r2SCAN predicts that VMo<sub>3</sub>Te<sub>2</sub>Se<sub>6</sub> (space group Pm) (remark: doubtful: it includes the strain energy of another functional's geometry) has a formation energy of -0.61 eV per atom. OFR2 predicts that intermetallic TaCr<sub>2</sub> (space group Fd-3m) has a density of states within about 0.4 eV of the Fermi level of 1.022 states/eV per atom. HSE12s gives the intermetallic TiTaW (11-20) surface (space group P3m1) (t<sub>film</sub> = 9.0 Å) (remark: doubtful: it includes the strain energy of another functional's geometry) a surface energy of 2.75 J/m². HSE06 predicts that a neutral silicon-on-tin antisite (next to 1 Ge, 2 Si and 1 Sn) in ordered Sn<sub>0.25</sub>Ge<sub>0.625</sub>Si<sub>0.125</sub> (space group Cm) (32-atom host supercell) has a density of states within about 0.4 eV of the Fermi level of 0.027 states/eV per atom. r2SCAN predicts that gallium-site silicon (9-fold site) in intermetallic Nb<sub>5</sub>Ga<sub>4</sub> (space group P6<sub>3</sub>/mcm) (1-in-16 replacement) has a density of states within about 0.4 eV of the Fermi level of 0.437 states/eV per atom. r2SCAN predicts that the Bi<sub>3</sub>TeSe<sub>3</sub> (010) surface (space group P2<sub>1</sub>/m) (t<sub>film</sub> = 10.1 Å) has a surface energy of 0.22 J/m². r2SCAN+SOC gives a neutral missing tungsten atom in zirconium tungsten silicide Zr<sub>2</sub>WSi<sub>2</sub> (space group P4/mbm) (30-atom host supercell) a density of states within about 0.4 eV of the Fermi level of 0.367 states/eV per atom. vdW-DF-cx gives a thin (110)-oriented layer of intermetallic WRh (film thickness ~8 Å, {100}-oriented with respect to the parent cubic axes, Ir in place of the outermost Rh) a work function of 5.05 eV.